| Formula | Symmetry | Case | Functional | Result |
|---|---|---|---|---|
| α-titanium | P6_3/mmc, hexagonal | under uniaxial strain of -1% in the [11-20] direction | MEAM (force field) | strain energy 0.694 meV per atom; σ (uniaxial, tension positive) -1.278 GPa |
| RhCdTlCl6 | P312, trigonal | (10-10) in-plane biaxial strain of +0.5% | optB88-vdW | strain energy 0.192 meV per atom; avg. in-plane stress (+ = tension) 0.132 GPa |
| ZnHg4S5 | I-4m2, tetragonal | under uniaxial strain of +1% in the [100] direction | r²SCAN+D3(BJ) | strain energy 0.360 meV per atom; σ (uniaxial, tension positive) 0.478 GPa |
| ZnCN2 | R-3m | -0.8% biaxial strain in the (11-20) plane | PBEsol+U | strain energy 1.502 meV per atom; avg. in-plane stress (+ = tension) -2.590 GPa |
| B3 beryllium selenide | - | (001) in-plane biaxial strain of +3% | PET-OMat-S (machine-learned potential) | strain energy 12.58 meV per atom; avg. in-plane stress (+ = tension) 3.775 GPa |
| Zn2Cu2Ca3P4 | P-3m1, trigonal | under uniaxial strain of -3% in the [0001] direction | PET-MAD-S 1.6 (machine-learned potential) | strain energy 5.184 meV per atom; σ (uniaxial, tension positive) -2.951 GPa |
| RbPBr6 | C2/m, monoclinic | (001) in-plane biaxial strain of -1.5% | DFT-LDA | strain energy 0.999 meV per atom; avg. in-plane stress (+ = tension) -0.376 GPa |
| LaAgMo2O8 (silver lanthanum molybdate) | I-4, tetragonal | (001) in-plane biaxial strain of +1.5% | SevenNet-l3i5 (machine-learned potential) | strain energy 2.063 meV per atom; avg. in-plane stress (+ = tension) 1.461 GPa |
| r-BN | R3m | +1% biaxial strain in the (0001) plane | GFN1-xTB (tight binding) | strain energy 6.031 meV per atom; avg. in-plane stress (+ = tension) 10.22 GPa |
| wurtzite cadmium telluride | - | under uniaxial strain of -1% in the [0001] direction | optB88-vdW | strain energy 0.631 meV per atom; σ (uniaxial, tension positive) -0.473 GPa |
| Re2NbZr | P4/mmm, tetragonal | sheared by +2.25% between the [100] and [001] axes | PET-OMAD-S (machine-learned potential) | strain energy 1.922 meV per atom; τ 1.675 GPa |
| ilmenite-type magnesium metagermanate | R-3, rhombohedral | -3% strain along the [0001] axis, no transverse cell relaxation | WC | strain energy 7.852 meV per atom; σ (uniaxial, tension positive) -8.532 GPa |
| chalcopyrite copper indium sulfide | I-42d, tetragonal | (001) in-plane biaxial strain of -1.5% | DFT (r2SCAN) | strain energy 2.235 meV per atom; avg. in-plane stress (+ = tension) -1.138 GPa |
| In2Al4P3Sb3 | P3m1 | -3% biaxial strain in the (11-20) plane | DFT (PBEsol) | strain energy 16.91 meV per atom; avg. in-plane stress (+ = tension) -3.303 GPa |
| Y2ScInN4 | Cmmm | -1% uniaxial strain along [010] | DFT (r2SCAN) | strain energy 1.080 meV per atom; σ (uniaxial, tension positive) -2.477 GPa |
| Al2In2As3Sb | R3m, rhombohedral | under uniaxial strain of +1% in the [1-100] direction | SG4 | strain energy 0.374 meV per atom; σ (uniaxial, tension positive) 0.579 GPa |
| MgY2F8 | C2/m | -1.5% uniaxial strain along [010] | DFT (r2SCAN) | strain energy 1.777 meV per atom; σ (uniaxial, tension positive) -2.946 GPa |
| SnAgSb | F-43m, cubic | +2.25% strain along the [001] axis, no transverse cell relaxation | hybrid DFT (HSE06) | strain energy 3.988 meV per atom; σ (uniaxial, tension positive) 1.799 GPa |
| AlAuS2 | P2/c, monoclinic | +2.25% strain along the [001] axis, no transverse cell relaxation | DFT (PBEsol) | strain energy 3.681 meV per atom; σ (uniaxial, tension positive) 2.776 GPa |
| ScAlO3 (scandium aluminate) | P2_1/m, monoclinic | (100) in-plane biaxial strain of +3% | DFT (r2SCAN) | strain energy 16.54 meV per atom; avg. in-plane stress (+ = tension) 7.341 GPa |
| TlLiCs2Cl6 | Fm-3m, cubic | +1.5% biaxial strain parallel to (001), zero out-of-plane strain | DFT (PBEsol) | strain energy 1.881 meV per atom; avg. in-plane stress (+ = tension) 0.690 GPa |
| Zn4Mg3O7 | R3m, rhombohedral | +3% biaxial strain parallel to (0001), zero out-of-plane strain | rigid-ion Morse (force field) | strain energy 19.55 meV per atom; avg. in-plane stress (+ = tension) 8.229 GPa |
| AgAuCl6 | R-3, rhombohedral | (0001) in-plane biaxial strain of -0.5% | r²SCAN+D3(BJ)-ATM | strain energy 0.102 meV per atom; avg. in-plane stress (+ = tension) -0.127 GPa |
| ZrS2 (zirconium disulfide) | R-3m, rhombohedral | (0001) in-plane biaxial strain of -1% | r²SCAN+D3(BJ) | strain energy 2.430 meV per atom; avg. in-plane stress (+ = tension) -1.725 GPa |